Formula & System & Theory & Remark & Initial-state ΔBE(O 1s) vs. the O mean in the defect-free film [eV] & Initial-state chemical shift of the O 1s XPS binding energy from the same atom's defect-free value [eV] \\
\hline
glassy In$_2$O$_3$ & O atom (bonded to 4 In; 2.91 Å from the defect) at an O vacancy (charge 0; the missing O was bonded to 3 In; nearest metals In at 1.5 Å, In at 2.0 Å, In at 2.3 Å, In at 3.4 Å and In at 3.6 Å) & r²SCAN & not checked against measurements; a learned potential made the glass; it may ionize in a larger cell; with the core hole its sign may differ & 0.10 & 0.02 \\
InGaZnO$_4$ quenched into the amorphous state at 3 K ps⁻¹ & O atom (bonded to 1 In and 2 Ga; 3.84 Å from the defect) at interstitial H (charge +1; as a hydroxyl; nearest metals Zn at 2.6 Å, Ga at 2.6 Å, Zn at 2.7 Å, In at 2.8 Å and In at 3.2 Å) & r²SCAN & not checked against measurements; a learned potential made the glass; includes a lasting rearrangement of the glass; without the cell's charged background, about 0.2 eV higher per unit of positive charge; with the core hole its sign may differ & 0.24 & -0.01 \\
amorphous In-Ga-Zn oxide (In:Ga:Zn = 1:3:2) & O atom (bonded to 2 Ga and 2 Zn; 2.23 Å from the defect) at an O vacancy holding one H (charge -1; as H on metal; the missing O was bonded to 1 Ga and 3 Zn; nearest metals Ga at 1.6 Å, Zn at 1.6 Å, Ga at 2.0 Å, Ga at 3.2 Å and Ga at 3.3 Å) & r²SCAN & not checked against measurements; a learned potential made the glass; it may ionize in a larger cell; metals trap two of the electrons, and in HSE06 such forms are almost never as stable as charge +1; without the cell's charged background, about 0.2 eV higher per unit of positive charge; with the core hole its sign may differ & -0.03 & -0.08 \\
Ga-Zn-O in the amorphous phase (Ga:Zn at. ratio 1:2) & O atom (bonded to 3 Zn; 2.81 Å from the defect) at an O vacancy holding one H (charge -1; as H on metal; the missing O was bonded to 1 Ga and 3 Zn; nearest metals Zn at 1.5 Å, Zn at 1.6 Å, Zn at 1.8 Å, Zn at 2.0 Å and Zn at 3.3 Å) & r²SCAN & not checked against measurements; a learned potential made the glass; metals trap two of the electrons, and in HSE06 such forms are almost never as stable as charge +1; without the cell's charged background, about 0.2 eV higher per unit of positive charge; with the core hole its sign may differ & -0.45 & 0.08 \\